DFT results

clean Si(001)-2×1, band of the bend of GeH bonded to Ge and two Si (2 modes per cell) at the reacting site after the step PH3(g) → PH2* + H* (at the two atoms of one dimer (bare Ge and bare Ge)), 2.4 nm² cell by r²SCAN+rVV10 (remark: not checked against measurements; this method's intensities are noisy on Si and Ge, and weak ones by twofold or more; the product may have lower forms) => infrared intensity (per cell, field normal to the surface) 0.5 km/mol
(2×1) reconstruction of clean Ge(001), band of the Si-H stretch of SiH3 bonded to Si (the lower in wavenumber of 2 such; one mode per cell) at the reacting site after the step Si2H6(g) → Si2H5* + H* (at neighbouring atoms of two dimers in one row (bare Ge and bare Ge)), simulation cell of 2.6 nm² by r²SCAN+rVV10 (remark: not checked against measurements; this method's intensities are noisy on Si and Ge, and weak ones by twofold or more; the product may have lower forms) => infrared intensity (per cell, field normal to the surface) 15 km/mol
α-cristobalite SiO2(101) with a single-silanol density of 4.9 nm⁻², band of the O-H stretch of OH bonded to two Hf (one mode per cell) at the reacting site after the step Hf-O-H* + HfCl4 → Hf-O-HfCl3* + HCl (earlier: HfCl4 binds at O-H and loses Cl as HCl, then H2O replaces the grafted group's Cl with OH, releasing HCl (three times)), simulation cell of 1.6 nm² by r²SCAN+rVV10 (remark: not checked against measurements; the product may have lower forms) => infrared intensity (per cell, field normal to the surface) 2.3 km/mol
bare β-Si3N4(0001), band of the rock of CH3 bonded to N (the 2nd highest in wavenumber of 3 such; 6 modes per cell) at the reacting site after the step Hf(NEtMe)4 → Hf(NEtMe)3* + NEtMe*, 1.5 nm² cell by rev-vdW-DF2 (remark: not checked against measurements; the product may have lower forms) => infrared intensity (per cell, field normal to the surface) 4.6 km/mol
pristine m-HfO2(-111) surface, band of the skeletal bend at Hf bonded to three Cl and two O (mixed with the antisymmetric Hf-O stretch of O bonded to four Hf; antisymmetric Hf-O stretch of O bonded to three Hf; the lower in wavenumber of 2 such; one mode per cell) at the reacting site after the step HfCl4 → HfCl3* + Cl*, simulation cell of 1.3 nm² by GGA-PBEsol (remark: not checked against measurements; the product may have lower forms; less sure, as it couples to atoms that were held) => infrared intensity (per cell, field normal to the surface) 0.6 km/mol
hydroxylated α-Al2O3(0001), with 15.3 bridging OH per nm², band of the symmetric Mo-F stretch of F bonded to Mo (mixed with the Al-O stretch of OH bonded to two Al; bend of OH bonded to two Al; one mode per cell) at the reacting site after the step O-H* + MoF6 → O-MoF5* + HF, 1.4 nm² cell by r²SCAN+rVV10 (remark: not checked against measurements; the product may have lower forms) => infrared intensity (per cell, field normal to the surface) 21 km/mol
Ru(0001) (clean), band of the rock of CH3 bonded to O (mixed with the up-and-down vibration of H bonded to three Ru; 2 modes per cell) at the reacting site before the step OMe* + H* → MeOH (earlier: MeOH dissociates at a bond to H), simulation cell of 1.0 nm² by GGA-PBEsol (remark: not checked against measurements) => infrared intensity (per cell, field normal to the surface) 0.2 km/mol